Calculated properties

α-AgGaO2 was studied in DFT (LDA) (remark: doubtful: it includes the strain energy of another functional's geometry), where its E_form equals -1.59 eV/atom.

Within MS2, Ba1 Ge2 Pt1 Sn1 (space group #107) is found to have a density of states within about 0.4 eV of the Fermi energy of 0.362 states/eV per atom.

S1 Se1 Sn1 (space group #164) (2:2 superlattice) was studied in rVV10, where its atomic volume equals 25.3 Å³/atom.

Si1 Zr2 (space group #129) was studied in hybrid DFT (HSE06), where its density of states within about 0.4 eV of the Fermi energy equals 0.572 states/eV per atom, its G_VRH equals 64.50 GPa, its E_VRH equals 165.1 GPa, its C11 equals 168.7 GPa, its C12 equals 106.7 GPa and its C13 equals 73.58 GPa.

ordered CaZn0.5Cd0.5P (space group #8) (1:1 superlattice) was studied in DFT (r2SCAN), where its absorption edge at α = 10 μm⁻¹ equals 2.109 eV, its power reflection coefficient at 589 nm equals 40.57 %, its index of refraction n for 589 nm light equals 4.460, its 589 nm extinction coefficient equals 0.453, its index of refraction n for 193 nm light equals 1.169 and its 193 nm extinction coefficient equals 1.744.

C1 Cu1 In1 Tb1 Y1 (space group #25) (2:2 superlattice) was studied in SevenNet-0 (machine-learned potential), where its E_form equals -0.28 eV/atom.

Within DFT (PBEsol), Cs1 Ga1 K1 Pb2 Tl1 (space group #6) (2:2 superlattice) is found to have an E_form of -0.14 eV/atom.

Ti2Ru3BiSb (space group R3m) (1 + 1 superlattice) was studied in DFT (PBEsol), where its E_form equals -0.37 eV/atom.

Zr2Pd4ZnGa (space group P-3m1) (1 + 1 superlattice) was studied in PET-OMAD-S (machine-learned potential), where its compression modulus equals 146 GPa.

Within MACE-MPA-0 (machine-learned potential), Li2 Rb1 Se1 Te1 Tl1 (space group #6) (2:2 superlattice) is found to have a G_VRH of 6.06 GPa, an E_VRH of 16.33 GPa, a Poisson's ratio (Hill) of 0.346, an isotropic aggregate VP of 2.307 km s⁻¹, a transverse elastic wave velocity in the polycrystal of 1.119 km s⁻¹ and a ΘD (elastic) of 121.6 K.

orthorhombic LaTaO4 was studied in DFT (PBEsol), where its E_form equals -3.31 eV/atom.

Within SevenNet-0 (machine-learned potential), As1 Au1 Eu1 (space group #194) is found to have an atomic volume of 24.3 Å³/atom.

As1 Bi1 Cs3 K2 Rb1 (space group #156) (2:2 superlattice) was studied in DFT (r2SCAN), where its E_form equals -0.47 eV/atom.

Within DFT (PBEsol), Pd2In3 (space group P-3m1) is found to have a calculated band gap of 0.00 eV.

Co2 Cu1 O4 Pt1 (space group #10) (1:1 superlattice) was studied in DFT (PBEsol), where its density of states within about 0.4 eV of the Fermi energy equals 0.435 states/eV per atom.

Hf1 In3 (space group #139) was studied in DFT (r2SCAN), where its crystallographic density Dx equals 9.860 g/cm³, its avg. NN distance rNN equals 3.049 angstrom, its cell length a equals 4.312 angstrom, its lattice constant c equals 18.95 angstrom and its average distance from Hf to its 12 nearest neighbors equals 3.152 angstrom.

ordered Ta2Mo0.5W0.5Fe (space group #123) (1:1 superlattice) was studied in DFT (LDA), where its magnetic moment per atom equals 0.10 μB per atom.

Within DFT (r2SCAN), Au3 Cu3 Pt2 (space group #10) (1:1 superlattice) is found to have a crystallographic density Dx of 16.46 g/cm³, an avg. NN distance rNN of 2.681 angstrom, a cell length a of 4.694 angstrom, a b-axis length of 2.788 angstrom, a lattice constant c of 9.279 angstrom and a lattice parameter β (conventional cell) of 103.2 degrees.

Within DFT (r2SCAN), Pd2Pb2SeS (space group Pc) (2 + 2 superlattice) is found to have a density of states within about 0.4 eV of the Fermi energy of 0.285 states/eV per atom.

Within BLYP, Co1 Fe1 Ge1 Ru1 (space group #166) (2:2 superlattice) is found to have a calculated band gap of 0.00 eV.

Rb1 S1 Sc1 Se1 (space group #6) (1:1 superlattice) was studied in DFT (PBEsol), where its electron effective mass m* equals 0.69 m₀.

Within hybrid DFT (HSE06), Fe1 Ni1 Rh2 Zr8 (space group #89) (1:1 superlattice) is found to have a density of states within about 0.4 eV of the Fermi energy of 0.830 states/eV per atom.

Within DFT (LDA), ordered Sn3Te0.5Se0.5 (space group #47) (1:1 superlattice) (remark: doubtful) is found to have a density of states within about 0.4 eV of the Fermi energy of 0.457 states/eV per atom.

Within DFT (r2SCAN), Pd1 Ta1 V1 (space group #99) (1:1 superlattice) is found to have a crystallographic density Dx of 12.12 g/cm³, an avg. NN distance rNN of 2.664 angstrom, a cell length a of 3.169 angstrom, a lattice constant c of 9.234 angstrom, an average distance from Ta to its 14 nearest neighbors of 2.905 angstrom and an average distance from V to its 14 nearest neighbors of 2.891 angstrom.